SevenNet-l3i5 (machine-learned potential) run on ideal β-cristobalite germanium(IV) oxide finished: formation energy from the elements = -1.50 eV atom⁻¹; vs experiment: GeO2 (phase not stated): formation enthalpy = -580 kJ/mol (298 K)
DFT (PBEsol) run on PbV2SnO6 (Fm-3m) finished: formation energy from the elements = -1.96 eV atom⁻¹
SevenNet-l3i5 (machine-learned potential) run on NbP (niobium monophosphide) (P6₃/mmc, hexagonal) finished: formation energy from the elements = -0.65 eV atom⁻¹
PET-OMat-S (machine-learned potential) run on Ba₃SeTe₂ (P6̄m2, hexagonal) finished: formation energy from the elements = -1.81 eV atom⁻¹
DFT (PBE) run on ordered NiSe₀.₂₅Te₀.₇₅ (P6̄m2, hexagonal) finished: formation energy from the elements = -0.19 eV atom⁻¹
PET-OMat-S (machine-learned potential) run on TiMoRe2 (Fm-3m) finished: formation energy from the elements = -0.30 eV atom⁻¹
DFT (PBEsol) run on Zn2SSe (Pmn21) finished: formation energy from the elements = -0.74 eV atom⁻¹
PET-OMat-S (machine-learned potential) run on NiCo2Te4 (Fd-3m) finished: formation energy from the elements = -0.21 eV atom⁻¹
DFT (LDA) run on RuCo₂NiSi₈ (Cmmm, orthorhombic) (remark: doubtful: it includes the strain energy of another functional's geometry) finished: formation energy from the elements = -0.49 eV atom⁻¹
DFT (r2SCAN) run on Ti₃Ga (P4/mmm, tetragonal) finished: formation energy from the elements = -0.26 eV atom⁻¹
DFT (r2SCAN) run on PtPd₄CoSi₃ (Pm, monoclinic) (remark: doubtful: it includes the strain energy of another functional's geometry) finished: formation energy from the elements = -0.54 eV atom⁻¹
DFT (PBEsol) run on ordered W₀.₅Mo₀.₅O₃ (Cmm2, orthorhombic), Cmm2 configuration 1 as starting geometry (remark: doubtful: it includes the strain energy of another functional's geometry) finished: formation energy from the elements = -2.08 eV atom⁻¹
DFT (PBE) run on B₂NP (P3m1, trigonal) finished: formation energy from the elements = -0.23 eV atom⁻¹
DFT (PBEsol) run on Cs4BiTaF12 (P-3m1) finished: formation energy from the elements = -2.93 eV atom⁻¹
MACE-MPA-0 (machine-learned potential) run on YSc₆AlN₈ (Pmm2, orthorhombic) finished: formation energy from the elements = -1.76 eV atom⁻¹
DFT (PBE) run on Ir4GeSi3 (R3) (remark: doubtful: it includes the strain energy of another functional's geometry) finished: formation energy from the elements = -0.43 eV atom⁻¹